DFT results

With r2SCAN with half a core hole, we obtain for a random O atom in amorphous In2O3 (defect-free) (remark: such values missed their lab check; a learned potential made the glass) a 32-site mean of the normalised first moment M1/M0 of the O K-edge XAS (528–548 eV integration window, 1 eV broadening, calibrated against the measured ZnO peak) of 538.35 eV, an O K-edge XANES centroid energy (min. of 32 sites, range 528–548 eV, broadening 1 eV, calibrated to the expt. ZnO peak) of 537.79 eV, an O K-edge absorption centroid (528–548 eV, 1 eV broadening, calibrated to the measured ZnO peak, maximum over 32 sites) of 538.74 eV, an O K-edge NEXAFS centroid variability between sites (1 SD, n = 32) of 0.22 eV, a site-averaged O K-edge XANES centroid for O coordinated by 3 In (13 sites, range 528–548 eV, broadening 1 eV, aligned to the experimental ZnO peak) of 538.37 eV and a site-averaged O K-edge XANES centroid for O coordinated by 4 In (19 sites, range 528–548 eV, broadening 1 eV, aligned to the experimental ZnO peak) of 538.33 eV. With LAK with a full core hole on r2SCAN geometries, we obtain for a hydroxyl's O at interstitial H (charge +1) in amorphous In-Zn oxide (In:Zn = 1:3) (remark: such values missed their lab check; a learned potential made the glass; some sites include a lasting rearrangement of the glass) a 15-site mean of the normalised first moment M1/M0 of the O K-edge XAS (528–548 eV integration window, 1 eV broadening, calibrated against the measured ZnO peak) of 539.40 eV, an O K-edge XANES centroid energy (min. of 15 sites, range 528–548 eV, broadening 1 eV, calibrated to the expt. ZnO peak) of 538.81 eV, an O K-edge absorption centroid (528–548 eV, 1 eV broadening, calibrated to the measured ZnO peak, maximum over 15 sites) of 540.07 eV, an O K-edge NEXAFS centroid variability between sites (1 SD, n = 15) of 0.28 eV, a centre of gravity of the oxygen K-edge absorption spectrum in the range 528–548 eV (broadened by 1 eV, calibrated to the experimental ZnO peak), mean for the 3 sites with 1 In and 2 Zn nearest neighbours of 539.12 eV and a site-averaged O K-edge XANES centroid for O coordinated by 3 Zn (9 sites, range 528–548 eV, broadening 1 eV, aligned to the experimental ZnO peak) of 539.49 eV. With LAK with a full core hole on r2SCAN geometries, we obtain for the O atom (of those within 4 Å) whose 1s level changes most at an O vacancy (charge 0) in amorphous In-Zn-O with In:Zn = 1:1 (remark: such values missed their lab check; a learned potential made the glass; some sites may ionize in a larger cell; some sites aren't minima in HSE06; some sites include a lasting rearrangement of the glass) a 15-site mean of the normalised first moment M1/M0 of the O K-edge XAS (528–548 eV integration window, 1 eV broadening, calibrated against the measured ZnO peak) of 538.32 eV, an O K-edge XANES centroid energy (min. of 15 sites, range 528–548 eV, broadening 1 eV, calibrated to the expt. ZnO peak) of 537.94 eV, an O K-edge absorption centroid (528–548 eV, 1 eV broadening, calibrated to the measured ZnO peak, maximum over 15 sites) of 538.74 eV, an O K-edge NEXAFS centroid variability between sites (1 SD, n = 15) of 0.20 eV, a centre of gravity of the oxygen K-edge absorption spectrum in the range 528–548 eV (broadened by 1 eV, calibrated to the experimental ZnO peak), mean for the 5 sites with 2 In and 2 Zn nearest neighbours of 538.34 eV and a centre of gravity of the oxygen K-edge absorption spectrum in the range 528–548 eV (broadened by 1 eV, calibrated to the experimental ZnO peak), mean for the 5 sites with 1 In and 3 Zn nearest neighbours of 538.41 eV. With r2SCAN with a full core hole, we obtain for the O atom (of those within 4 Å) whose 1s level changes most at an O vacancy (charge +2) in amorphous In-Ga-Zn oxide (In:Ga:Zn = 4:1:1) (remark: such values missed their lab check; a learned potential made the glass; some sites include a lasting rearrangement of the glass) a site-averaged O K-edge XANES centroid for O coordinated by 2 In + 1 Ga + 1 Zn (3 sites, range 528–548 eV, broadening 1 eV, aligned to the experimental ZnO peak) of 538.38 eV, a site-averaged O K-edge XANES centroid for O coordinated by 3 In (3 sites, range 528–548 eV, broadening 1 eV, aligned to the experimental ZnO peak) of 538.16 eV, a site-averaged O K-edge onset shift ΔE_onset (16 sites, relative to the same atom in the defect-free cell) of -0.28 eV, a defect-induced shift of the O K-edge XAS onset for the same atom (lowest of 16 sites) of -1.38 eV, a shift of the O K-edge absorption threshold with respect to the same atom in the absence of the defect, maximum across 16 sites of 0.40 eV and a spread (1 s.d.) of the X-ray absorption onset shift at the oxygen K edge among 16 sites of 0.41 eV. Calculations on a random O atom in amorphous In-Ga-Zn-O (In:Ga:Zn = 5:1:6) (pristine) with r2SCAN with a full core hole (remark: such values missed their lab check; a learned potential made the glass) yield a centre of gravity of the oxygen K-edge absorption spectrum in the range 528–548 eV (broadened by 1 eV, calibrated to the experimental ZnO peak), mean for the 5 sites with 3 In and 1 Zn nearest neighbours of 538.25 eV and a centre of gravity of the oxygen K-edge absorption spectrum in the range 528–548 eV (broadened by 1 eV, calibrated to the experimental ZnO peak), mean for the 5 sites with 1 In and 3 Zn nearest neighbours of 538.62 eV. With LAK with a full core hole on r2SCAN geometries, we obtain for a random O atom in amorphous-phase InGaZnO₄ (pristine) (remark: such values missed their lab check; a learned potential made the glass) a site-averaged O K-edge XANES centroid for O coordinated by 1 In + 1 Ga + 1 Zn (11 sites, range 528–548 eV, broadening 1 eV, aligned to the experimental ZnO peak) of 538.50 eV and a site-averaged O K-edge XANES centroid for O coordinated by 1 In + 1 Ga + 2 Zn (7 sites, range 528–548 eV, broadening 1 eV, aligned to the experimental ZnO peak) of 538.55 eV. With r2SCAN with a full core hole, we obtain for a hydroxyl's O at interstitial H (charge +1) in amorphous In-Ga-Zn oxide (In:Ga:Zn = 4:2:3) (remark: such values missed their lab check; a learned potential made the glass; some sites aren't minima in HSE06; some sites include a lasting rearrangement of the glass) a 16-site mean of the normalised first moment M1/M0 of the O K-edge XAS (528–548 eV integration window, 1 eV broadening, calibrated against the measured ZnO peak) of 539.37 eV, an O K-edge XANES centroid energy (min. of 16 sites, range 528–548 eV, broadening 1 eV, calibrated to the expt. ZnO peak) of 538.97 eV, an O K-edge absorption centroid (528–548 eV, 1 eV broadening, calibrated to the measured ZnO peak, maximum over 16 sites) of 539.71 eV, an O K-edge NEXAFS centroid variability between sites (1 SD, n = 16) of 0.21 eV, a centre of gravity of the oxygen K-edge absorption spectrum in the range 528–548 eV (broadened by 1 eV, calibrated to the experimental ZnO peak), mean for the 3 sites with 2 In and 1 Zn nearest neighbours of 539.57 eV and a centre of gravity of the oxygen K-edge absorption spectrum in the range 528–548 eV (broadened by 1 eV, calibrated to the experimental ZnO peak), mean for the 6 sites with 1 In and 2 Zn nearest neighbours of 539.29 eV.